Ca6CSb2O [#225]; r²SCAN with the gap of HSE06, with independent particles; film extinction coefficient at 365 nm 2.05; film refractive index at 365 nm 3.15
NbVP4 [Cm]; r²SCAN, with independent particles; film extinction coefficient at 365 nm 2.44; film refractive index at 365 nm 4.19
Sc2SnSe4 [#62]; r²SCAN+rVV10 with the gap of HSE06, with independent particles; film extinction coefficient at 365 nm 1.62; film refractive index at 365 nm 3.46
W3RuP4 [#6]; r²SCAN, with independent particles; film extinction coefficient at 365 nm 2.20; film refractive index at 365 nm 3.05
PrRe2Al2C [#123]; r²SCAN, with independent particles; film extinction coefficient at 365 nm 2.37; film refractive index at 365 nm 2.76
ludwigite-type Cu2CoO2(BO3); r²SCAN+U with the gap of HSE06, with independent particles; film extinction coefficient at 365 nm 0.02; film refractive index at 365 nm 2.60
Re3ON [#164]; r²SCAN, with independent particles; film extinction coefficient at 365 nm 2.20; film refractive index at 365 nm 3.95
Ti3W2ReSi12 [#3]; r²SCAN, with independent particles; film extinction coefficient at 365 nm 2.37; film refractive index at 365 nm 3.95